Computed values

Compound	Space group	System	Theory	Remark	Calculated VBM–CBM gap [eV]
GaAl2As2Sb	Cm	-	ωB97X	-	5.79
WMoSn	I4/mmm	at 4.5 GPa	r2SCAN+rVV10	-	0.00
Ni6TaSb	Cmmm	on the lattice of Ni6BiSb	vdW-DF2	doubtful: it relaxed to a cell whose proportions differ from the given one's by over 8%	0.00
LaScSe2	P4/mmm	on the lattice of YScSe2	HISS+SOC	-	0.00
Cs3TaTe2Po2	Fmm2	-	mBEEF	-	1.69
Hf2CrN3	Immm	-1.5% biaxial strain in the (001) plane	DFT-r2SCAN	-	0.00
AlSH	P-6m2	-	DFT-HSE06	-	0.00
ordered Ba3Sn0.5Ge0.5O	Fm-3m	-	CAM-B3LYP	-	1.94